1. freestanding (001)-oriented monoclinic Hf0.5Zr0.5O2 (P21/c) thin film with a thickness of 12 cation layers, Hf/Zr/Hf/Zr plane sequence, bare faces: r2SCAN+rVV10 (remark: not checked against measurements) surface energy per unit area (mean of both faces) 1.9 J/m², energy with respect to the bulk monoclinic (P21/c) phase 267.8 meV per cation, bulk energy of the parent phase with respect to monoclinic P21/c bulk 0.4 meV per cation, abs(E_vac(top face) − E_vac(bottom face)) 0.29 eV
2. unsupported 12-cation-layer (101) slab cleaved from ferroelectric o-ZrO2 (Pca21), spontaneous polarization along c, positive termination gains 1 F⁻ and negative termination has 1 O swapped for F, both per 37 Å²: PBEsol on r2SCAN+rVV10 geometries (remark: not checked against measurements) surface energy per unit area (mean of both faces, relative to the crystal and free HF and H2O at 0 K) 1.0 J/m², ΔE vs. bulk m-phase (P21/c) and free HF and H2O at 0 K 235.7 meV per cation, bulk energy of the parent phase with respect to monoclinic P21/c bulk 52.3 meV per cation, E_vac(P+ face) − E_vac(P− face) -0.52 eV
3. a free-standing (0001) film of 6 cation layers cut from layered hexagonal (P63/mmc) AlN, indexed on a 3.3 × 3.3 × 4.1 Å cell, bare: LDA on r2SCAN+rVV10 geometries (remark: not checked against measurements) surface energy per unit area (mean of both faces) 1.1 J/m², E_rel (ref. bulk WZ, P63mc) 394.9 meV per cation, energy of the crystal that it was cut from relative to the bulk wurtzite (P63mc) phase 177.8 meV per cation, abs(E_vac(top face) − E_vac(bottom face)) 0.00 eV
4. PdAl (space group P213, #198), (201) surface, outer planes as cut: Al/Al/Al/Pd at depths of 0.0/0.4/0.7/0.9 Å: rev-vdW-DF2 (remark: not checked against measurements) surface energy per unit area (at mid-range chemical potentials) 1.8 J/m², surface energy per unit area (Al-poor limit) 1.9 J/m², surface energy per unit area (Al-rich limit) 1.6 J/m²
5. nonpolar o-phase (Pbcn) HfO2 (101) film with 7 layers of metal ions and vacuum on both sides, indices in the a, b, c = 4.9, 5.7, 5.2 Å setting, adsorbate-free: r2SCAN on r2SCAN+rVV10 geometries (remark: not checked against measurements) surface energy per unit area (mean of both faces) 1.8 J/m², energy with respect to the bulk monoclinic (P21/c) phase 731.2 meV per cation, bulk energy of the parent phase with respect to monoclinic P21/c bulk 92.7 meV per cation, abs(E_vac(top face) − E_vac(bottom face)) 0.31 eV
6. suspended 6-cation-layer-thick TiO2 membrane cut parallel to the (001) plane of anatase (I41/amd), (2×2) surface cell of 57 Å², 8 H2O adsorbed per side: r2SCAN on r2SCAN+rVV10 geometries (remark: the same calculation in r2SCAN+rVV10 missed its lab check) surface energy per unit area (mean of both faces, relative to the crystal and free H2O at 0 K) -0.8 J/m², total-energy change on adsorption per H2O added to the pristine slab (negative if stabilizing) -0.894 eV